P-doped SiGe (F-43m, 8.7×10²⁰ cm⁻³, 3.7% of Ge sites substituted), ordered alloy, periodic array of neutral dopants, at the undoped r2SCAN lattice, no spin-orbit coupling
functional: TASK on r2SCAN geometries
remark: not checked against measurements
theoretical band gap of the undoped host: 1.105 eV

dissociative electron capture by gaseous C2F5CH=CH2 to yield CF3CFCHCH2 and F⁻, parent molecule: 3,3,4,4,4-pentafluoro-1-butene
functional: PBE0-D3(BJ)//ωB97X-D3(BJ)
remark: not checked against measurements
thermochemical threshold energy at 0 K: 0.96 eV

NaAu2 [Fd-3m], r2SCAN structure
functional: HSE06
product ρλ of resistivity and mean free path (constant mean free path): 15.7 ×10⁻¹⁶ Ω m²

amorphous SiBCN with 8% H (modelled as Si28B24N54C8H10), one Ne atom
functional: r2SCAN+rVV10
remark: not checked against measurements; the glass is a bond-switching model; in some cells the top is approximate, as no saddle converged
barrier to permeation (highest point of the easiest path through the glass, relative to the free gas, median over 5 cells): 0.39 eV
barrier to permeation with zero-point energy (highest point of the easiest path through the glass, relative to the free gas, median over 5 cells): 0.42 eV
barrier to diffusion (highest point of the easiest path through the glass, relative to the lowest site, median over 5 cells): 0.56 eV
barrier to diffusion with zero-point energy (highest point of the easiest path through the glass, relative to the lowest site, median over 5 cells): 0.57 eV